Simulation summary

HSE06, on optB86b-vdW's cells predicts that BiGeTe3 (P-31m, no. 162) has a ΔE_g (HSE06) at 1% in-plane tensile strain of 15 meV.